DFT results

Formula  Space group  Functional  Result
CmRhIr  Imma, no. 74  r2SCAN  reflectance (450 nm) 58 %; reflectance (550 nm) 63 %; reflectance (633 nm) 67 %; reflectance (650 nm) 67 %
Ag3CsSe2  C2/m, no. 12  r2SCAN+rVV10  bulk over shear modulus 2.49; longitudinal sound speed 2.88 km/s; transverse sound speed 1.47 km/s; mean sound speed 1.65 km/s; Debye temperature 167 K; minimum lattice thermal conductivity 0.37 W/(m K)
Se3SiSn  P2_1/c, no. 14  r2SCAN+rVV10  calculated band gap 1.85 eV
Cl5Cs2MgRb  Immm, no. 71  r2SCAN+rVV10 shifted to the HSE06 gap  onset of direct absorption at 1 per μm 6.08 eV; calculated onset above band gap 0.27 eV; onset of direct absorption at 10 per μm 6.85 eV; direct absorption at 589 nm 0.00 per μm; efficiency of an ideal solar cell 0.5 μm thick by direct absorption 0.0 %